First-principles data

According to PBE+D3(BJ), Re2Se3Te (space group #164) has a volume of 20 Å³/atom.